Crystal & Space group & Theory & Result \\
\hline
C20H14N6PdS4 & P-1 & r2SCAN+rVV10 & average Bader volume of Pd 18.7 Å3; average Bader volume of C 9.7 Å3; average Bader volume of N 18.7 Å3; average Bader volume of H 5.8 Å3; average Bader volume of S 25.6 Å3 \\
Hf4AlC2Te & P-6m2, No. 187 & r2SCAN & elastic modulus c11 282 GPa; elastic modulus c12 67.3 GPa; elastic modulus c13 81.3 GPa; elastic modulus c33 279 GPa; elastic modulus c44 114 GPa \\
Mg7Ag2Au2 & Imm2, No. 44 & r2SCAN & Fermi-level density of states 0.30 per eV per atom \\
RbMnSbCl6 & P312, No. 149 & r2SCAN+U+rVV10 shifted to the HSE06 gap & refractive index for 589 nm light polarised normal to the c axis 1.93; c-axis refractive index at 589 nm 1.88 \\
Mg6Ni16As7 & Fm-3m & r2SCAN & absorptive part of the interband relative permittivity at 3 eV 9.8; absorptive part of the interband relative permittivity at 5 eV 5.7 \\
Pt2SeS3 & C2/m, No. 12 & r2SCAN+rVV10 & conduction-band mass along the layers 0.48 mₑ; electron DOS effective mass 1.8 mₑ; conduction band effective density of states N_c at 300 K 6.1e+19 cm⁻³; spacing of the two lowest CBs 0.27 eV; effective mass (holes) 1.4 mₑ; effective mass of holes within the layers 1.2 mₑ \\
Sr3Fe2WO9 & C2/m & HSE06 & calculated electronic band gap 2.8 eV \\
Hf2Ta2Ir & I4/mmm & r2SCAN & calculated E_g^SOC 0.00 eV \\